DFT results

formula & space group & method & result & experimental value \\
\hline
Mn2Fe3Al3 & Immm & r²SCAN & bulk resistivity times mean free path along the axis where the product is largest 39.6 ×10⁻¹⁶ Ω m² & - \\
rhombohedral BeTe₂Zn & R3m & r²SCAN+rVV10 & elastic constant C11 102 GPa; elastic constant C12 34.0 GPa; elastic constant C13 29.2 GPa; elastic constant C33 116 GPa; elastic constant C44 28.4 GPa; elastic constant C14 -8.8 GPa & - \\
LaNb3O9 & C2 & HSE & calculated band gap with SOC 3.53 eV & LaNb3O9 (perovskite): band gap = 3.22 eV \\
Pd3Ag & Pmm2 & r²SCAN & CIE L* 82; CIE 1976 a* coordinate 1; b* value 3; chroma C* 3 & - \\